Simulation summary

r²SCAN+rVV10 run on lone Mo adatom on the Pd-alloyed Co(0001) surface, with Pd in 25% of top-layer sites (remark: not checked against measurements; functionals disagree on its spin; the added element's arrangement is assumed) finished: hopping diffusion barrier in the easiest direction = 0.558 eV, barrier for exchange with a surface atom = 1.246 eV
ωB97X-D3(BJ) run on gaseous Hf(NH2)(NMe2)⁺, doublet, cation of: amido(dimethylamido)hafnium finished: zero-point energy = 2.915 eV
transition-state theory on r²SCAN+rVV10 run on low-k organosilicate glass (SiCOH) with a 2:3 CH3:Si ratio (Si₂₇C₁₈O₄₅H₅₄ supercell), reaction Si-CH3 + HF → Si-F + CH4 of one molecule with one Si-CH3 bond, at one 1.84 Å bond picked for a low product, with the attacked Si bonded to 3 O and 1 C, and the leaving C to 3 H and 1 Si at angles of 107°, 112° and 113° to the bond (remark: not checked against measurements; the glass is a bond-switching model; no tunnelling or back reaction) finished: log10 of the prefactor in s⁻¹ (including the zero-point term, 25 °C) = 14.0, log10 of the rate constant in s⁻¹ (once the molecule is beside the bond, 400 °C) = 0.7, log10 of the rate per bond in s⁻¹ (in equilibrium with the gas at 1 bar, 400 °C) = -4.5, log10 of the prefactor in s⁻¹ (including the zero-point term, 400 °C) = 13.1, log10 of the rate constant in s⁻¹ (once the molecule is beside the bond, 900 °C) = 5.7, log10 of the rate per bond in s⁻¹ (in equilibrium with the gas at 1 bar, 900 °C) = -0.1
DFT (r2SCAN) run on amorphous InGaZnO4 (cooled at 3 K/ps), O atom (bonded to 1 In and 2 Ga; 3.27 Å from the defect) at an O vacancy holding one H (charge -1; as H on metal; the missing O was bonded to 2 In and 1 Zn; nearest metals In at 1.8 Å, In at 1.8 Å, Zn at 2.0 Å, Ga at 3.0 Å and Ga at 3.4 Å) (remark: not checked against measurements; a learned potential made the glass; metals trap two of the electrons, and in HSE06 such forms are almost never as stable as charge +1; without the cell's charged background, about 0.2 eV higher per unit of positive charge; with the core hole its sign may differ) finished: initial-state O 1s binding-energy shift (relative to its element's mean in the defect-free film) = -0.27 eV, initial-state O 1s binding-energy shift (relative to the same atom without the defect) = -0.19 eV
CCSD(T)//ωB97X-D3(BJ) run on gas-phase dissociation SiH3(CH2tBu) → SiH3 + CH2tBu (remark: not checked against measurements) finished: bond dissociation energy at 0 K = 3.62 eV
CCSD(T)//ωB97X-D3(BJ) run on the gas-phase dissociative ionization e⁻ + TiCl2(NH2) → TiCl(NH2)⁺ + Cl + 2 e⁻ (remark: not checked against measurements) finished: thermochemical threshold energy at 0 K = 12.12 eV
DFT (r2SCAN) run on amorphous 1:1:2 indium-gallium-zinc oxide, O atom (bonded to 2 In, 1 Ga and 1 Zn; 3.96 Å from the defect) at interstitial H (charge +1; as a hydroxyl; nearest metals Zn at 2.3 Å, Zn at 2.5 Å, Ga at 2.5 Å, In at 2.9 Å and Ga at 3.0 Å) (remark: not checked against measurements; a learned potential made the glass; without the cell's charged background, about 0.2 eV higher per unit of positive charge; with the core hole its sign may differ) finished: initial-state O 1s binding-energy shift (relative to its element's mean in the defect-free film) = 0.66 eV, initial-state O 1s binding-energy shift (relative to the same atom without the defect) = 0.12 eV
HSE06-D3(BJ)//r²SCAN+rVV10 run on α-AlF3(01-12) at its fivefold site, reaction AlH2* + F* + H2(g) → AlH3* + HF(g) at a top Al atom (originally bonded to 5 F), 1.92 nm² cell (remark: not checked against measurements) finished: reaction energy of the ligand's uptake = 2.10 eV
HSE06-D3(BJ)//r²SCAN+rVV10 run on amorphous HfO2 with 6.7 OH per nm², reaction HfCl4 → HfCl3* + Cl*, 1.19 nm² cell (remark: r2SCAN+rVV10 missed its lab check on barriers; one patch of a glass that a learned potential made) finished: activation barrier (from the adsorbed state) = 0.66 eV, transition-state energy (relative to the separated reactants) = -2.37 eV
PBE0-D4//rev-vdW-DF2 run on Zr(NO₃)₄(s), molecular crystal, space group P21/c, 4 formula units per primitive cell, hypothetical packing copied from the Ti analogue (remark: the same calculation in rev-vdW-DF2 missed its lab check on differences between like compounds; melting and decomposition are ignored) finished: log10 of the vapor pressure in Pa (-25 °C) = 1.6, log10 of the vapor pressure in Pa (25 °C) = 4.1, log10 of the vapor pressure in Pa (75 °C) = 5.8, sublimation temperature at a vapor pressure of 1 Torr = 257 K
ωB97M-V/SMD//B3LYP-D4 with no outer waters run on aqueous-phase [Si(C₂H₃O₂)(OH)₃], tetrahedral, singlet, ligand bound by 1 carboxyl O; ligand, in any protonation state: acetate finished: HOMO energy = -10.898 eV, LUMO energy (may be a diffuse state) = 0.650 eV, continuum solvation energy = -56.7 kJ/mol, dipole moment = 0.97 D
harmonic transition-state theory on optB88-vdW//rev-vdW-DF2 run on SiBr₃N(CH₃)₂* → N(CH₃)₂* + SiBr₃* on the Si-terminated C49-TiSi₂(021) surface (a < c < b) (remark: the same calculation in rev-vdW-DF2 missed its lab check on barriers; only an estimate, as no saddle converged) finished: log10 of the forward rate constant in s⁻¹ (200 °C) = -1.4, log10 of the forward rate constant in s⁻¹ (300 °C) = 1.1, log10 of the forward rate constant in s⁻¹ (400 °C) = 2.8, log10 of the backward rate constant in s⁻¹ (300 °C, per site at unit coverages) = -5.7, log10 of the reaction probability per collision from the gas (300 °C) = -10.1